Computed values

HfSn3S2Se6 [P3m1] / PBE+D3(BJ) / electron effective mass: 0.49 m0
Ti$_{2}$S$_{3}$O [Amm2], -1.6% axial strain in the [010] direction / PET-OMat-S (machine-learned potential) / cell volume per atom: 16.8 Å³ per atom